DFT results

DFT-r2SCAN run on RaBaWO5 (C2/m) finished: cell volume per atom = 20.2 Å3/atom
r2SCAN+rVV10 run on antifluorite Mg2Sn (Fm-3m) finished: heat of formation = -0.26 eV atom⁻¹ [lab value: formation enthalpy -76.57 kJ/mol, or -0.2645 eV/atom]